Computed values

MFM capacitor at V = 0 (film: Pca21 HfO2 (001), both electrodes: W (110)), 8 cation planes thick, bcc W strained to fit the film, abrupt single-domain model, polarization counted from cubic fluorite by RPBE on r²SCAN+rVV10 geometries (remark: not checked against measurements) => out-of-plane internal field E_int in the film (positive if parallel to the polarization) 1.5 MV/cm
short-circuited ZrN(111)/HfO2(001)/ZrN(111) capacitor with a polar Pca2_1 film and Zr-terminated electrodes, 8 cation planes thick, rock-salt ZrN strained to fit the film, abrupt single-domain model, polarization counted from cubic fluorite by TASK on r²SCAN+rVV10 geometries (remark: not checked against measurements; the electrode is strained by up to 6.9%) => out-of-plane internal field E_int in the film (positive if parallel to the polarization) -3.9 MV/cm
(001)-oriented SrRuO3/P4mm-BaTiO3/SrRuO3 heterostructure with SrO-terminated electrodes under short-circuit boundary conditions, 25 cation planes thick, ending in TiO2, cubic perovskite SrRuO3 strained to fit the film, abrupt single-domain model by r²SCAN+rVV10 (remark: not checked against measurements; a band edge is near the Fermi level in r2SCAN+rVV10, so carriers may spill into the film) => out-of-plane internal field E_int in the film (positive if parallel to the polarization) -1.9 MV/cm
a shorted capacitor of wurtzite AlN (0001) between W(110) electrodes, 10 cation planes thick, bcc W strained to fit the film, abrupt single-domain model by r²SCAN+rVV10 (remark: not checked against measurements) => out-of-plane internal field E_int in the film (positive if parallel to the polarization) 3.9 MV/cm
WZ Al0.67Sc0.33N(0001) between W-terminated WN(0001) plates with no voltage across them, 8 cation planes thick, ordered alloy with zigzag chains of the rarer cation, NiAs-type WN strained to fit the film, abrupt single-domain model by LDA on r²SCAN+rVV10 geometries (remark: not checked against measurements) => out-of-plane internal field E_int in the film (positive if parallel to the polarization) 4.7 MV/cm
short-circuited Rh(111)/Hf0.5Zr0.5O2(111)/Rh(111) capacitor with the film in the ferroelectric Pca2_1 phase, 8 cation planes thick, ordered alloy, fcc Rh strained to fit the film, abrupt single-domain model, polarization counted from cubic fluorite by PBEsol on r²SCAN+rVV10 geometries (remark: not checked against measurements) => out-of-plane internal field E_int in the film (positive if parallel to the polarization) 0.5 MV/cm
TaN/Al0.75Sc0.25N/TaN stack in short circuit ((0001)-oriented wurtzite film, N-terminated (111) electrodes), 8 cation planes thick, ordered alloy with zigzag chains of the rarer cation, rock-salt TaN strained to fit the film, abrupt single-domain model by PBEsol on r²SCAN+rVV10 geometries (remark: not checked against measurements; an electrode reconstructed) => out-of-plane internal field E_int in the film (positive if parallel to the polarization) 2.2 MV/cm
short-circuited Ir(001)/Hf0.5Zr0.5O2(001)/Ir(001) capacitor with the film in the ferroelectric Pca2_1 phase, 8 cation planes thick, ordered alloy, fcc Ir strained to fit the film, abrupt single-domain model, polarization counted from cubic fluorite by LDA on r²SCAN+rVV10 geometries (remark: not checked against measurements; the electrode is strained by up to 7.4%; an electrode reconstructed) => out-of-plane internal field E_int in the film (positive if parallel to the polarization) 2.4 MV/cm
TiN/Al0.67Sc0.33N/TiN stack in short circuit ((0001)-oriented wurtzite film, Ti-terminated (111) electrodes), 8 cation planes thick, ordered alloy with zigzag chains of the rarer cation, rock-salt TiN strained to fit the film, abrupt single-domain model, with 1 N added for each outermost cation at its top interface, polarized away from the top interface by r²SCAN+rVV10 (remark: not checked against measurements; the electrode is strained by up to 5.6%; an electrode reconstructed) => out-of-plane internal field E_int in the film (positive if parallel to the polarization) -2.6 MV/cm
IrO2/AlN/IrO2 stack in short circuit ((0001)-oriented wurtzite film, O-terminated (100) electrodes), 8 cation planes thick, rutile IrO2 strained to fit the film, single domain by PBEsol on r²SCAN+rVV10 geometries (remark: not checked against measurements; an electrode reconstructed; an interface reacted) => out-of-plane internal field E_int in the film (positive if parallel to the polarization) -1.3 MV/cm
short-circuited MoN(0001)/Hf0.5Zr0.5O2(001)/MoN(0001) capacitor with a polar Pca2_1 film and Mo-terminated electrodes, 8 cation planes thick, ordered alloy, NiAs-type MoN strained to fit the film, abrupt single-domain model, polarization counted from cubic fluorite by LDA on r²SCAN+rVV10 geometries (remark: not checked against measurements; the electrode is strained by up to 8.1%) => out-of-plane internal field E_int in the film (positive if parallel to the polarization) 4.0 MV/cm
MFM capacitor at V = 0 (film: Pca21 Hf0.5Zr0.5O2 (001), both electrodes: W (110)), 8 cation planes thick, ordered alloy, bcc W strained to fit the film, abrupt single-domain model, polarization counted from cubic fluorite, with 1/2 O removed for each outermost cation at its top interface, polarized away from the top interface by RPBE on r²SCAN+rVV10 geometries (remark: not checked against measurements) => out-of-plane internal field E_int in the film (positive if parallel to the polarization) 1.6 MV/cm